Simulation summary

[DFT (r2SCAN)] Ge-doped monoclinic Hf0.5Zr0.5O2 (P21/c) with 6.25% of cation sites substituted, coherent with the (001) plane of the polar phase at +3% biaxial strain, in its own most stable orientation, one SQS supercell (Hf15Zr15Ge2O64) (remark: not checked against measurements): direction-averaged clamped-strain static permittivity = 19.1, static out-of-plane κ at fixed strain, long and twofold axes in the film plane = 20.9, tr(ε∞)/3 = 4.65, smallest principal component of the clamped static dielectric tensor = 16.4, middle principal static relative permittivity at fixed strain = 20.0, largest principal low-frequency dielectric constant, clamped (fixed strain) = 21.1
[PBE0-D3(BJ)] gas-phase reaction Zr(OtBu)4 + H2S → Zr(OtBu)3(SH) + tBuOH: imaginary frequency of the transition state (absolute value) = 788 cm-1, length of the S-H bond being cleaved at the first-order saddle point = 1.561 Å, length of the Zr-O bond being cleaved at the first-order saddle point = 2.095 Å, O···H separation in the TS structure for the nascent bond = 1.291 Å, Zr···S separation in the TS structure for the nascent bond = 2.959 Å
[LAK on r²SCAN geometries] amorphous mixed oxide of indium, gallium and zinc in the atomic proportions 2:1:1, Zn atom (bonded to 4 O at 1.88 to 2.24 Å), quenched sample no. 6, free of defects (remark: such values missed their lab check; a learned potential made the glass): ⁶⁷Zn quadrupolar coupling constant C_Q = 36.7 MHz
[DFT (r2SCAN)] cubic W in #223, aluminum at a substitutional site (AlW), lowest-energy inequivalent site (remark: not checked against measurements): dissolution energy of Al, referenced to bulk Al = 0.08 eV